DFT results

[r²SCAN] SnGe₄Si (P1), In-on-Sn substitution (next to 2 Ge and 2 Si), 1 of 4 replaced: substitution energy = 0.39 eV
[PET-MAD-S 1.6 (machine-learned potential)] SrSn₂Te₃ (C2/m), P-on-Te substitution (site 1 of 2), 1 of 15 replaced: substitution energy = 1.23 eV
[HSE06] Pd₂InGa (P4/mmm), Sn-on-In substitution, 1 of 8 replaced: substitution energy = 0.44 eV
[PBEsol] NpOs₂Si₂ (I4/mmm), Pt-on-Os substitution, 1 of 10 replaced: substitution energy = -0.95 eV
[LDA] TiS₂ (titanium disulphide) (I4₁/amd), Ga-on-Ti substitution, 1 of 8 replaced: substitution energy = 3.71 eV
[PBEsol+D3] Ga8TeSe5S2 (Pm), Pb substituting for Ga (site 1 of 8), 1 in 32 (remark: doubtful: it includes the strain energy of another functional's geometry): substitution energy = 1.66 eV
[HSE06] Ag3AsO4 (P-43n), Sc substituting for As, 1 in 4: substitution energy = -0.41 eV
[LDA] Cu2Al3 (P-3m1), Ge substituting for Al (6-fold site), 1 in 18 (remark: doubtful: it includes the strain energy of another functional's geometry): substitution energy = 0.91 eV
[r²SCAN] SrCa₂Te₃ (P3̄m1), Se-on-Te substitution (next to 3 Ca and 3 Sr), 1 of 12 replaced: substitution energy = -0.58 eV
[MACE-MPA-0 (machine-learned potential)] MnCoGa₂ (P4/mmm), Ni-on-Co substitution, 1 of 8 replaced: substitution energy = -0.17 eV
[SOGGA] Ge₄Sb₄S₅Te₅ (P1), Cl-on-S substitution (site 4 of 5), 1 of 10 replaced (remark: doubtful: it includes the strain energy of another functional's geometry): substitution energy = 0.01 eV
[HSE06] Nb₂WCo₉ (P4/mmm), Ta-on-Nb substitution, 1 of 8 replaced: substitution energy = -0.37 eV
[HSE06] MgCdZn6S8 (P-42m), Hg substituting for Zn (site 1 of 3), 1 in 12: substitution energy = 1.47 eV
[PET-OMat-S (machine-learned potential)] stannite-type Cu₂ZnGeTe₄, Pt-on-Ge substitution, 1 of 4 replaced: substitution energy = 0.44 eV
[r²SCAN] Ge₇C (Pmm2), Mn-on-Ge substitution (site 1 of 5), 1 of 56 replaced: substitution energy = 1.00 eV
[HSE06] Ge₂BiSb₃Te₈ (Cm), Sn-on-Sb substitution (site 2 of 3), 1 of 9 replaced (remark: doubtful: it includes the strain energy of another functional's geometry): substitution energy = -0.22 eV